α-cristobalite SiO2(101) with 4.9 single silanols per nm², reaction O-H* + Si(OMe)4 + NH3 → O-Si(OMe)3* + MeOH + NH3 (first ligand exchange), 1.63 nm² cell; rev-vdW-DF2//r2SCAN+rVV10 (remark: r2SCAN+rVV10 missed its lab check on barriers; a lower path may exist); barrier height ΔE‡ referenced to the adsorbed reactant state: 0.62 eV; relative energy of the TS (separated reactants = 0): -1.03 eV; reverse barrier height measured from the adsorbed product state: 0.60 eV; effective barrier with desorption included (largest climb from any state to a later one along the reaction path): 1.14 eV